Computed values

According to r²SCAN on HSE06 geometries, Ge on Si's site next to interstitial H in β-Si3N4 (space group P63/m) (charge 0, spin 1/2, about Cs symmetry, nucleus: N with 3 Si at 1.74 Å, 3.61 Å from the atom with the most spin) (remark: this charge is never the stable one; in a test radical the isotropic part was over 25% off the all-electron value) has a ¹⁴N isotropic hyperfine coupling constant of 2.24 MHz and a dipolar hyperfine coupling T of ¹⁴N (A∥ = A_iso + 2T) of 1.09 MHz.